First-principles data

formula; symmetry; method; remark; calculated smallest direct gap [eV]
tetragonal Hg2ZnSTe2; I-4m2; mBEEF; doubtful: the gap is so narrow that the bands may be crossed or inverted; 0.026